First-principles data

non-polar orthorhombic (Pbcn) Hf0.5Zr0.5O2 with Ga on 3.12% of the cation sites and F on 1.56% of the anion sites, stress-free, one quasi-random Zr16Hf15GaO63F cell | r2SCAN+rVV10 | volume per cation site 36.48 Å^3
Zn and Zr co-doped wurtzite GaN (8.33% and 8.33% of cation sites, respectively), 0 GPa, one Ga₄₀Zn₄Zr₄N₄₈ quasirandom supercell, lowest of the unconstrained ferroelectric switching paths found, 48 formula units | r2SCAN+rVV10 | VTS per cation 23.93 Å^3 | c/a ratio at the saddle point 1.630 | calculated band-gap energy (at the transition state) 1.9 eV